Calculated properties

- BaSrTi2O6 [P4mm], +0.8% biaxial strain in the (001) plane: GGA-PBEsol (remark: without LO-TO splitting) maximum zone-center phonon frequency (no LO-TO splitting) 747 1/cm